WFe2 Laves phase, (10-10) surface by r²SCAN -> work function φ 4.51 eV
Zr2NiAs in P2_1/m, (012) surface, without spin polarization by r²SCAN -> work function φ 3.71 eV
TiNb2C2 in R-3m, (0001) surface by r²SCAN -> work function φ 4.73 eV
Fe2Ir in I4/mmm, (110) surface by r²SCAN -> work function φ 4.91 eV